Computed values

According to r2SCAN + Kubo-Greenwood on PBEsol geometries, random substitution of aluminum by vanadium in nickel monoaluminide in Pm-3m, No. 221 (11.8 per 100 lattice sites, or 24% of the Al sites, begun with parallel moments, atoms at rest, averaged over directions) (remark: this functional tends to overestimate metals' moments) has a spin-resolved residual resistivity for spin aligned with the starting magnetization of 290 μΩ cm and a spin-down residual resistivity (spin antiparallel to the initial moments) of 160 μΩ cm.